## 4H-silicon carbide, defect pair of a Si monovacancy and antisite C on the Si sublattice (VSi–CSi), on the hexagonal site of Si and the quasi-cubic site of Si, net spin 3 μB at charge -1 and 2 μB at charge -2
HISS results
remark: the spin is unsure; such values missed their lab check
vertical emission energy if radiative (electron capture at charge -1): 0.54 eV
vertical photoionization energy (electron release from charge -2): 1.33 eV
vertical emission energy if radiative (hole capture at charge -2): 2.35 eV
vertical photoionization energy (hole release from charge -1): 3.14 eV